Computed values

GeSi2 (Pmna)
functional: hybrid DFT (HSE06)
calculated minimum direct energy gap: 1.079 eV

T′-La4Ni3O8, Cr at the Ni position (site 1 of 2), 1 in 6
functional: DFT (PBEsol)
remark: doubtful: differences from other cells or methods may come from unequal k-meshes, smearings or other settings
largest local spin magnetic moment μ_spin: 2.619 μB